Calculated properties

2H-tungsten(IV) selenide (P63/mmc), +0.5% (0001) biaxial strain by PBE+D3(BJ) → electron effective mass 0.46 m₀